DFT results

ordered InP0.5As0.5 (Pm) ((100)-plane biaxial strain: +0.5%) was studied in DFT (PBEsol), where its energy relative to the unstrained cell equals 0.457 meV/atom and its mean in-plane stress, positive in tension equals 0.518 GPa.
Within DFT (PBEsol), Rb4HfSe4 (I-42m) ((001)-plane biaxial strain: +2.25%) is found to have an energy relative to the unstrained cell of 2.946 meV/atom and a mean in-plane stress, positive in tension of 0.536 GPa.
Ti4N3SO (Cm) ((001)-plane biaxial strain: +0.8%) was studied in PET-OMat-S (machine-learned potential), where its energy relative to the unstrained cell equals 1.722 meV/atom and its mean in-plane stress, positive in tension equals 2.803 GPa.
Mg2ZrTiO6 (R3) (+3% biaxial strain in the (11-20) plane, other dimensions held) was studied in rigid-ion Morse (force field), where its energy relative to the unstrained cell equals 25.80 meV/atom and its mean in-plane stress, positive in tension equals 11.64 GPa.
Ge2Ga2Te5 (P-3m1) ((0001)-plane biaxial strain: +0.5%) was studied in r2SCAN+rVV10 (remark: doubtful), where its energy relative to the unstrained cell equals 0.261 meV/atom.
PbCdSTe (R3m) ((0001)-plane biaxial strain: +1.5%) was studied in DFT (r2SCAN), where its energy relative to the unstrained cell equals 3.026 meV/atom and its mean in-plane stress, positive in tension equals 1.254 GPa.
Y3Tl (Pm-3m) ((111)-plane biaxial strain: -1.5%) was studied in SevenNet-0 (machine-learned potential), where its energy relative to the unstrained cell equals 1.965 meV/atom and its mean in-plane stress, positive in tension equals -0.736 GPa.
BaAl2ZrO6 (P2_1/c) ((001)-plane biaxial strain: +2.4%) was studied in DFT (PBEsol), where its energy relative to the unstrained cell equals 7.918 meV/atom and its mean in-plane stress, positive in tension equals 3.995 GPa.
Within BEEF-vdW, ordered Sn0.45Ge0.15Si0.4 (C2) (+2% strain applied along the [001] axis) is found to have an energy relative to the unstrained cell of 2.240 meV/atom and a uniaxial stress, positive in tension of 1.319 GPa.
Within DFT (r2SCAN), ordered Ga0.5Al0.5Bi (Pmm2) ((001)-plane biaxial strain: -3%) (remark: doubtful) is found to have an energy relative to the unstrained cell of 12.99 meV/atom.
InCuTiCl6 (P312) ((0001)-plane biaxial strain: +0.75%) was studied in PET-OMAD-S (machine-learned potential), where its energy relative to the unstrained cell equals 0.340 meV/atom and its mean in-plane stress, positive in tension equals 0.270 GPa.
Within PET-OMAD-S+D3(BJ) (machine-learned potential), MgGeO3 (R3) ((0001)-plane biaxial strain: -2.4%) is found to have an energy relative to the unstrained cell of 14.98 meV/atom and a mean in-plane stress, positive in tension of -10.79 GPa.
K2SI3Br3 (Fmm2) ((001)-plane biaxial strain: +0.8%) was studied in DFT (LDA), where its energy relative to the unstrained cell equals 0.380 meV/atom and its mean in-plane stress, positive in tension equals 0.239 GPa.
K4Na2SbBi (P-6m2) (-3.6% strain along the [1-100] axis, no transverse cell relaxation) was studied in PET-MAD-S 1.6 (machine-learned potential), where its energy relative to the unstrained cell equals 5.053 meV/atom and its uniaxial stress, positive in tension equals -1.202 GPa.
Within EAM (force field), Ti2PtAl3 (P6_3/mmc) ((0001)-plane biaxial strain: +1%) is found to have an energy relative to the unstrained cell of 0.948 meV/atom and a mean in-plane stress, positive in tension of 0.889 GPa.
ordered WSe0.25Te1.75 (Pm) (+0.8% strain applied along the [100] axis) was studied in rev-vdW-DF2, where its energy relative to the unstrained cell equals 0.627 meV/atom and its uniaxial stress, positive in tension equals 1.034 GPa.
Within PET-MAD-S 1.6 (machine-learned potential), Ti3TaC3 (Cmcm) (-0.8% biaxial strain in the (010) plane) is found to have an energy relative to the unstrained cell of 2.050 meV/atom and a mean in-plane stress, positive in tension of -3.525 GPa.
Within PET-OMat-S (machine-learned potential), Pb2Sn2HgS5 (Cm) ((001)-plane biaxial strain: +1%) is found to have an energy relative to the unstrained cell of 0.738 meV/atom and a mean in-plane stress, positive in tension of 0.435 GPa.
Within DFT (r2SCAN), Cu3Au-type PdCu3 (+1.5% strain applied along the [110] axis) is found to have an energy relative to the unstrained cell of 1.290 meV/atom and a uniaxial stress, positive in tension of 2.124 GPa.
Within hybrid DFT (HSE06), CdZn7O8 (P3m1) (+2% biaxial strain in the (11-20) plane, other dimensions held) (remark: doubtful: two programs disagree under PBEsol) is found to have an energy relative to the unstrained cell of 9.068 meV/atom.
Zn4InAlO7 (P6_3/mmc) (-2.4% strain applied along the [1-100] axis) was studied in MACE-MPA-0 (machine-learned potential), where its energy relative to the unstrained cell equals 2.989 meV/atom and its uniaxial stress, positive in tension equals -3.267 GPa.
Zr2PdCu (P4/mmm) (+2% strain along the [110] axis, no transverse cell relaxation) was studied in EAM (force field) (remark: doubtful: it relaxed to a cell whose proportions differ from the given one's by over 8%), where its energy relative to the unstrained cell equals 4.142 meV/atom and its uniaxial stress, positive in tension equals 3.611 GPa.
Within MACE-MPA-0 (machine-learned potential), Hg3WN4 (I-42m) (+2% strain along the [001] axis, no transverse cell relaxation) is found to have an energy relative to the unstrained cell of 2.686 meV/atom and a uniaxial stress, positive in tension of 2.563 GPa.
In3Ga4Sb4As3 (R3m) ((0001) biaxial strain, ε∥ = +3.6%, ε⊥ = 0) was studied in DFT (r2SCAN), where its energy relative to the unstrained cell equals 26.72 meV/atom and its mean in-plane stress, positive in tension equals 3.799 GPa.